DFT results

RPBE//r2SCAN+rVV10 run on hydrogen-passivated (2×1) reconstruction of the silicon (001) surface, outside the reaction site, reaction SnCl4(g) → SnCl3* + Cl* (dissociative adsorption) at the two atoms of one dimer (bare Ge and bare Ge), 2.36 nm² surface cell (remark: not checked against measurements) finished: product energy referenced to the separated reactants = -1.48 eV